| compound | symmetry | case | method | remark | result |
|---|---|---|---|---|---|
| CaMgAu2Sn | I-4m2, #119 | constrained to the SrMgAu2Sn lattice | OFR2 | - | density of states within about 0.2 eV of the Fermi level 0.519 states/eV per atom |
| InGa2Al2As5 | I-4m2 | +3% uniaxial strain along [110], other dimensions held | r²SCAN | without LO-TO splitting | highest zone-center phonon 371 cm-1 |
| MoFe3 | I4/mmm, #139 | - | EAM (force field) | doubtful: it relaxed to a cell whose proportions differ from the given one's by over 8% | elastic constant C11 47.49 GPa; elastic constant C12 210.1 GPa; elastic constant C13 122.8 GPa; elastic constant C33 195.0 GPa; elastic constant C44 70.21 GPa |
| In3P2Bi | I-4m2, #119 | - | GGA-PBEsol | without LO-TO splitting | highest zone-center phonon 292 cm-1 |
| ZrPdNiSi2 | I-4m2, #119 | - | r²SCAN | - | computed band gap 0.00 eV |
| Cd3STe2 | P63mc | - | r²SCAN | - | volume 31.8 Å³/atom |
| BaV2O6 | Pbam | - | GGA-PBEsol | - | computed band gap 1.87 eV |
| AgZn4Al2 | C2/m, #12 | constrained to the MgZn4Al2 lattice | optPBE-vdW | doubtful | density of states within about 0.2 eV of the Fermi level 0.340 states/eV per atom |
| Li2TiF6 | P-31m, #162 | - | vdW-DF2 | without LO-TO splitting | highest zone-center phonon 568 cm-1 |
| wolframite-type NiMoO4 | P2/c, #13 | uniaxially strained by +2.4% along [100], zero transverse strain | GGA-PBEsol | not the ground state | lowest optical phonon at the zone centre (negative if imaginary) 106.7 cm⁻¹ |
| SnPb2Si5 | Cm, #8 | - | HSE | - | energy of mixing from Sn3Si5 and Pb3Si5 in the Cm structure 0.366 meV/atom |
| Pd2Cl5F3 | Cm, #8 | (001) biaxial strain, ε = -2.4% | r²SCAN | - | lattice constant a 9.352 Å; lattice constant b 7.537 Å; lattice constant c 7.084 Å; density 3.932 g/cm³; mean distance to the nearest neighbour 2.107 Å; shortest distance from Pd to its first shell of neighbours 1.868 Å |
| Mo2W5 | R-3m, #166 | - | HSE | - | formation energy 0.00 eV/atom |
| Sn2PtS6 | C2/m, #12 | - | rev-vdW-DF2 | - | lowest optical phonon at the zone centre (negative if imaginary) 64.53 cm⁻¹ |
| Ba3CaSi8 | R32 | - | HSE | doubtful: the gap is so narrow that the bands may be inverted | electron effective mass 0.37 m_e |
| Bi3AsS3Te3 | Pm, #6 | - | r²SCAN+D3(BJ) | - | formation energy -0.26 eV/atom |